Nb2Mo2S5Se3 in P3m1 / r2SCAN+D3(BJ) / cell parameter a: 3.292 Å / c-axis lattice parameter: 25.01 Å / density: 5.484 g/cm³ / mean nearest-neighbour distance: 2.478 Å / minimum first-shell coordination distance d_min of S: 2.430 Å / longest S–X distance (X = first-shell neighbor): 2.444 Å
Mo2TiB6 in R-3m, #166 / DFT (PBE) / mean density of states in a window of roughly ±0.2 eV centred on EF: 0.427 states/eV per atom
Nb2LuLaO8 in C2, #5 / DFT (PBE) / ΔHf: -3.19 eV atom⁻¹
CdZnBe2O4 in Pm, #6, -1% uniaxial strain along [100] / DFT (PBEsol) / strain energy per atom: 0.648 meV per atom / uniaxial stress (+ tensile, − compressive): -1.768 GPa